Simulation summary

According to scalar-relativistic r²SCAN, a free pair of neutral aluminum and tin atoms (lowest electronic state found, classical scattering by the repulsive part of the potential, by centre-of-mass energy) (remark: not checked against measurements; the basis may hold a barely bound electron too tightly) has a momentum transfer cross-section σmt at a collision energy of 3000 eV of 0.558 Å².

According to ωB97M-V/C-PCM//B3LYP-D4, Ge-Ge bond cleavage in GeH2(GeH3)-GeH3 (a cluster model of germanium) by NH2O⁻ in aqueous solution (3 further explicit waters, etchant at 1 mol/L, direct path with no adduct) (remark: this method missed its lab check) has a ΔGRC relative to isolated reactants (T = 25 °C) of 35.6 kJ/mol, a Gibbs free energy change from the separated reactants to the bond-cleaved intermediate bearing a new group on the central atom at 25 °C of 75.8 kJ/mol, a ΔG‡(TS2, H transfer) measured from the separated reactants at 25 °C of 113.5 kJ/mol and a G_rel of the product complex (25 °C, reference: infinitely separated reactants) of 38.2 kJ/mol.

At the harmonic transition-state theory on RPBE//rev-vdW-DF2 level, O3(a) → O2(a) + O(a) on the Rh(111) surface with a preadsorbed chlorine density of 4.0 atoms/nm² (1.01 nm² cell) (remark: a stray imaginary mode, so a lower structure may lie near; no saddle was found on the path) shows a log10 of the reverse rate constant in s⁻¹ at 300 °C, per site at unit coverages of -5.5 and a log10 of the reactive sticking coefficient at 300 °C, neglecting site blocking by the layer of 0.0.

At the rev-vdW-DF2//r²SCAN+rVV10 level, the reaction [C8H20NSi]* + HfCp(NMe2)3 → NMe2* + [C8H20NSi]Hf(C5H5)(NMe2)2* (HfCp(NMe2)3 = (cyclopentadienyl)tris(dimethylamido)hafnium) at a full inhibitor layer of butyl(dimethylamino)dimethylsilane (bound by SiMe2(nBu)(NMe2) → SiC8H20N* + ½ H2; 1.3 per nm²) on bare (111) face of copper (1.48 nm² cell) (remark: not checked against measurements; a structure isn't fully relaxed; from a constrained structure, not a true saddle) shows an ETS relative to the separated reactants of 2.05 eV and an activation energy Ea referenced to the adsorbed state of 2.85 eV.